Computed values

Compound	Space group	Functional	Imaginary dielectric function ε2 (interband only) at 0.5 eV	Imaginary dielectric function ε2 (interband only) at 0.75 eV	Imaginary dielectric function ε2 (interband only) at 1 eV	Imaginary dielectric function ε2 (interband only) at 1.25 eV	Imaginary dielectric function ε2 (interband only) at 1.5 eV	Imaginary dielectric function ε2 (interband only) at 2 eV
WNiIr2	I4/mmm, no. 139	DFT (r2SCAN)	91	59	38	33	26	28